Computed values

the reactant complex of the gas-phase protolysis WOF4 + CH3CH(CH3)OH → WO(CH3CH(CH3)O)F3 + HF (singlet) was studied in PW6B95-D3(BJ)//ωB97X-D3(BJ) (remark: not checked against measurements), where its H<sub>rel</sub> (298 K, separated reactants as zero) equals -89.6 kJ mol⁻¹.